## Ga2 N1 V3 (space group P4$_{1}$32)
DFT-r2SCAN results
V 3d partial density of states at the Fermi level per eV per V atom: 0.81
Ga 4s partial density of states at the Fermi level per eV per Ga atom: 0.016
Ga 4p partial density of states at the Fermi level per eV per Ga atom: 0.060
N 2p partial density of states at the Fermi level per eV per N atom: 0.060

## Au1 In2 Pd1 Sr1 (space group P4/nmm)
DFT-r2SCAN results
Sr 4d partial density of states at the Fermi level per eV per Sr atom: 0.44
Pd 4d partial density of states at the Fermi level per eV per Pd atom: 0.21
Au 5d partial density of states at the Fermi level per eV per Au atom: 0.083
In 5s partial density of states at the Fermi level per eV per In atom: 0.055
In 5p partial density of states at the Fermi level per eV per In atom: 0.58

## Ga2 Ni6 Sc3 (space group Im-3m)
DFT-r2SCAN results
Sc 3d partial density of states at the Fermi level per eV per Sc atom: 0.58
Ni 3d partial density of states at the Fermi level per eV per Ni atom: 0.45
Ga 4s partial density of states at the Fermi level per eV per Ga atom: 0.016
Ga 4p partial density of states at the Fermi level per eV per Ga atom: 0.49

## Ga4 Ir1 La2 Rh1 (space group Amm2)
DFT-r2SCAN results
La 5d partial density of states at the Fermi level per eV per La atom: 0.85
La 4f partial density of states at the Fermi level per eV per La atom: 0.081
Rh 4d partial density of states at the Fermi level per eV per Rh atom: 0.38
Ir 5d partial density of states at the Fermi level per eV per Ir atom: 0.41
Ga 4s partial density of states at the Fermi level per eV per Ga atom: 0.064
Ga 4p partial density of states at the Fermi level per eV per Ga atom: 0.43

## Zn2InGa3 (space group C2/m)
DFT-r2SCAN results
Zn 3d partial density of states at the Fermi level per eV per Zn atom: 0.011
In 5s partial density of states at the Fermi level per eV per In atom: 0.095
In 5p partial density of states at the Fermi level per eV per In atom: 0.29
Ga 4s partial density of states at the Fermi level per eV per Ga atom: 0.086
Ga 4p partial density of states at the Fermi level per eV per Ga atom: 0.29

## Be1 Cs1 P1 (space group P4/nmm)
r2SCAN+rVV10 results
P 3p partial density of states at the Fermi level per eV per P atom: 0.53

## Al2 Ni9 W1 (space group P4/mmm)
DFT-r2SCAN results
W 5d partial density of states at the Fermi level per eV per W atom: 0.38
Ni 3d partial density of states at the Fermi level per eV per Ni atom: 0.22
Al 3p partial density of states at the Fermi level per eV per Al atom: 0.12

## SrRh6P4 (space group P-6m2)
DFT-r2SCAN results
Sr 4d partial density of states at the Fermi level per eV per Sr atom: 0.21
Rh 4d partial density of states at the Fermi level per eV per Rh atom: 0.61
P 3p partial density of states at the Fermi level per eV per P atom: 0.28

## As1 Ca2 Pd6 (space group C2/m)
DFT-r2SCAN results
Ca 3d partial density of states at the Fermi level per eV per Ca atom: 0.19
Pd 4d partial density of states at the Fermi level per eV per Pd atom: 0.28
As 4s partial density of states at the Fermi level per eV per As atom: 0.076
As 4p partial density of states at the Fermi level per eV per As atom: 0.65

## Cd1 Li2 Pb1 (space group F-43m)
DFT-r2SCAN results
Cd 4d partial density of states at the Fermi level per eV per Cd atom: 0.005
Pb 6s partial density of states at the Fermi level per eV per Pb atom: 0.034
Pb 6p partial density of states at the Fermi level per eV per Pb atom: 0.16

## In2 Sr3 Zn4 (space group C2/m)
DFT-r2SCAN results
Sr 4d partial density of states at the Fermi level per eV per Sr atom: 0.62
Zn 3d partial density of states at the Fermi level per eV per Zn atom: 0.007
In 5s partial density of states at the Fermi level per eV per In atom: 0.023
In 5p partial density of states at the Fermi level per eV per In atom: 0.77

## Au1 Ir2 Zr2 (space group P4/mbm)
DFT-r2SCAN results
Zr 4d partial density of states at the Fermi level per eV per Zr atom: 0.70
Ir 5d partial density of states at the Fermi level per eV per Ir atom: 0.31
Au 5d partial density of states at the Fermi level per eV per Au atom: 0.058

## Se2 Y3 (space group R-3m)
r2SCAN+rVV10 results
Y 4d partial density of states at the Fermi level per eV per Y atom: 0.67
Se 4p partial density of states at the Fermi level per eV per Se atom: 0.062

## Al5 Ge5 V2 (space group Cmcm)
DFT-r2SCAN results
V 3d partial density of states at the Fermi level per eV per V atom: 0.69
Al 3p partial density of states at the Fermi level per eV per Al atom: 0.12
Ge 4s partial density of states at the Fermi level per eV per Ge atom: 0.037
Ge 4p partial density of states at the Fermi level per eV per Ge atom: 0.19

## Bi1 H1 Ti3 (space group Pm-3m)
DFT-r2SCAN results
Ti 3d partial density of states at the Fermi level per eV per Ti atom: 0.96
Bi 6s partial density of states at the Fermi level per eV per Bi atom: 0.005
Bi 6p partial density of states at the Fermi level per eV per Bi atom: 0.037
H 1s partial density of states at the Fermi level per eV per H atom: 0.003

## NbMnSi (space group Pnma)
DFT-r2SCAN results
Nb 4d partial density of states at the Fermi level per eV per Nb atom: 0.36
Mn 3d partial density of states at the Fermi level per eV per Mn atom: 0.42
Si 3p partial density of states at the Fermi level per eV per Si atom: 0.052

## Au2 Pt1 Rh1 (space group P4mm)
DFT-r2SCAN results
Rh 4d partial density of states at the Fermi level per eV per Rh atom: 1.25
Pt 5d partial density of states at the Fermi level per eV per Pt atom: 0.62
Au 5d partial density of states at the Fermi level per eV per Au atom: 0.12

## InTiSe2 (space group R-3m)
DFT-r2SCAN results
In 5s partial density of states at the Fermi level per eV per In atom: 0.12
In 5p partial density of states at the Fermi level per eV per In atom: 0.49
Ti 3d partial density of states at the Fermi level per eV per Ti atom: 1.36
Se 4p partial density of states at the Fermi level per eV per Se atom: 0.099

## As4 Ni1 Pd3 Ti2 Zr1 (space group Pm)
DFT-r2SCAN results
Zr 4d partial density of states at the Fermi level per eV per Zr atom: 0.18
Ti 3d partial density of states at the Fermi level per eV per Ti atom: 0.34
Ni 3d partial density of states at the Fermi level per eV per Ni atom: 0.13
Pd 4d partial density of states at the Fermi level per eV per Pd atom: 0.076
As 4s partial density of states at the Fermi level per eV per As atom: 0.003
As 4p partial density of states at the Fermi level per eV per As atom: 0.067

## KSn2P2 (space group R-3m)
r2SCAN+rVV10 results
Sn 5s partial density of states at the Fermi level per eV per Sn atom: 0.15
Sn 5p partial density of states at the Fermi level per eV per Sn atom: 0.15
P 3p partial density of states at the Fermi level per eV per P atom: 0.38

## Al6 Ca2 Sr1 (space group P6/mmm)
DFT-r2SCAN results
Sr 4d partial density of states at the Fermi level per eV per Sr atom: 0.64
Ca 3d partial density of states at the Fermi level per eV per Ca atom: 0.47
Al 3p partial density of states at the Fermi level per eV per Al atom: 0.35

## Al2 Hf6 Pt1 (space group P-62m)
DFT-r2SCAN results
Hf 5d partial density of states at the Fermi level per eV per Hf atom: 0.83
Pt 5d partial density of states at the Fermi level per eV per Pt atom: 0.15
Al 3p partial density of states at the Fermi level per eV per Al atom: 0.23

## In2 Ni9 Tb1 (space group P4/mbm)
DFT-r2SCAN results
Tb 5d partial density of states at the Fermi level per eV per Tb atom: 0.31
Ni 3d partial density of states at the Fermi level per eV per Ni atom: 0.81
In 5s partial density of states at the Fermi level per eV per In atom: 0.060
In 5p partial density of states at the Fermi level per eV per In atom: 0.25

## Fe8 Mg1 Y3 (space group R3m)
DFT-r2SCAN results
Y 4d partial density of states at the Fermi level per eV per Y atom: 0.45
Fe 3d partial density of states at the Fermi level per eV per Fe atom: 0.58